Computed values

- CdCoCl4 (No. 12): r2SCAN+U+rVV10 Cd-site Vzz 2.96 ×10²¹ V/m², cadmium electric field gradient (EFG) asymmetry parameter 0.80, Co-site Vzz 8.69 ×10²¹ V/m², cobalt electric field gradient (EFG) asymmetry parameter 0.10, absolute value of the nuclear quadrupole coupling constant of cobalt 88.3 MHz, highest zero-field quadrupole resonance frequency of the Co nuclei 18.9 MHz